Formula & Space group & Method & B0 [GPa] \\
\hline
Zn₂BaO₃ & Immm, no. 71 & DFT-PBEsol & 126 \\